{"compound": "c-Si", "system": "vacancy-O pair (V_Si–Oᵢ), charge +1, spin 1/2, about C2v symmetry, nucleus: Si with 4 Si at 2.36 to 2.37 Å, 5.76 Å from the atom with the most spin, mean of 2 alike", "method": "r2SCAN on HSE06 geometries", "remark": "the isotropic part lacks core polarization", "²⁹Si isotropic hyperfine coupling constant [MHz]": -10.2, "b(²⁹Si) (A∥ = a + 2b) [MHz]": 0.65}